Simulation summary

DFT (r2SCAN) gives Ni<sub>Ti</sub> in tetragonal BTO (remark: the perfect host is probably unstable at 0 K) a nickel Bader net charge at a total defect charge of 0 of 1.52 e and a nickel Bader net charge at a total defect charge of -2 of 1.31 e. DFT (r2SCAN) predicts that Ni<sub>Sn</sub> in rutile tin dioxide in P4<sub>2</sub>/mnm (remark: this charge state isn't settled) has a nickel Bader net charge at a total defect charge of +2 of 1.58 e and a nickel Bader net charge at a total defect charge of -1 of 1.53 e. DFT (r2SCAN) predicts that Ni<sub>Zr</sub> in t-zirconium dioxide (remark: this charge state isn't settled) has a nickel Bader net charge at a total defect charge of -4 of 0.35 e. r2SCAN+rVV10 predicts that the added Ni atom (originally bonded to 4 Cl) on NiCl<sub>2</sub>(10-14) plus one NiCl<sub>2</sub> unit (1.44 nm² cell) has a q<sub>Bader</sub>(Ni) of 1.09 e and a minimum Ni-surface bond length of 2.24 Å. DFT (r2SCAN) gives interstitial Ni in zinc-blende ZnSe in F-43m a nickel Bader net charge at a total defect charge of +2 of 0.65 e, a nickel Bader net charge at a total defect charge of +1 of 0.34 e and a nickel Bader net charge at a total defect charge of 0 of 0.06 e. DFT (r2SCAN) predicts that Ni<sub>Sr</sub> in cubic STO in Pm-3m has a nickel Bader net charge at a total defect charge of +2 of 1.48 e, a nickel Bader net charge at a total defect charge of +1 of 1.38 e and a nickel Bader net charge at a total defect charge of -1 of 0.76 e. r2SCAN+rVV10 gives interstitial Ni in 2H-WS2 in P63/mmc a nickel Bader net charge at a total defect charge of +1 of 0.48 e and a nickel Bader net charge at a total defect charge of 0 of 0.39 e. DFT (r2SCAN) predicts that Ni<sub>i</sub> in calcium fluoride in Fm-3m (remark: the guest may have taken a host atom's site) has a nickel Bader net charge at a total defect charge of -1 of -0.44 e. hybrid DFT (HSE06) predicts that Ni on S's site in free-standing monolayer 2H-MoS2 (remark: such sites, shapes and spins missed their lab check) has a net Bader charge of Ni in the -1 charge state of 0.14 e. DFT (r2SCAN) predicts that Ni<sub>Li</sub> in ferroelectric lithium niobate in R3c has a nickel Bader net charge at a total defect charge of +3 of 1.59 e, a nickel Bader net charge at a total defect charge of +1 of 1.33 e and a nickel Bader net charge at a total defect charge of -1 of 0.59 e. DFT (r2SCAN) gives Ni<sub>i</sub> in PZT 50/50 in R3m a nickel Bader net charge at a total defect charge of +4 of 1.11 e, a nickel Bader net charge at a total defect charge of +3 of 1.16 e, a nickel Bader net charge at a total defect charge of +2 of 0.96 e, a nickel Bader net charge at a total defect charge of +1 of 0.71 e and a nickel Bader net charge at a total defect charge of 0 of 0.34 e. DFT (r2SCAN) gives Ni<sub>Si</sub> in zinc-blende GeSi (remark: this charge state isn't settled) a nickel Bader net charge at a total defect charge of 0 of -0.17 e and a nickel Bader net charge at a total defect charge of -2 of -0.28 e.